Calculated properties

Q: What does r²SCAN give for Ca₃Cu₂Al₂O₅S₂ in I4/mmm?
A: The volume is 13 Å³/atom.

Q: What does PBEsol give for ScZr2Cu2 in I4/mmm?
A: The bulk modulus is 107 GPa.

Q: What does r²SCAN give for Ru8Cu in P-3m1?
A: The magnetic moment is 0.0 μB/atom.

Q: What does r2SCAN+rVV10, against HSE06's band edges give for a P atom occupying a S lattice site (PS) in NaScS₂ in R3̄m?
A: The dopant acceptor level above the valence-band top is 0.98 eV and the defect's deepest level, from the nearer band edge is 0.98 eV.

Q: What does r²SCAN give for Ni₇Pd₂ in Immm?
A: The formation energy is 0.0 eV/atom.

Task: estimate the r²SCAN result for RbCeSnSe₄ in P4/nbm (remark: the magnetic order is undecided).
Answer: largest atomic moment 1.02 μB, magnetisation 0.05 T and lead of parallel spins over the best other order 0.0 meV per magnetic atom

Task: estimate the the study of a defect (r2SCAN, against HSE06's band edges) result for a Li atom occupying a Be lattice site (LiBe) in Be₂Si₂AsP₃ in C2.
Answer: defect's formation energy in mid-gap, under the growth that favours it 1.21 eV

Q: What does r²SCAN give for BaPbIn2Ge8N14 in Cm?
A: The magnetic moment is 0.0 μB/atom.

Task: estimate the r²SCAN result for cobalt aluminide in P2₁3.
Answer: magnetic moment 0.0 μB/atom

Q: What does r²SCAN give for CsLiBa2TiNb2O10 in C2/m?
A: The magnetic moment is 0.0 μB/atom.

Task: estimate the PBEsol result for Zr₃Fe in Pnma.
Answer: shear modulus 33 GPa and Young's modulus 90 GPa

Q: What does the study of a defect (r2SCAN+rVV10, against HSE06's band edges) give for H in an interstitial position (Hᵢ) in CuBe₂AlTe₄ in I4̄2m?
A: The defect's formation energy in mid-gap, under the growth that favours it is 1.46 eV.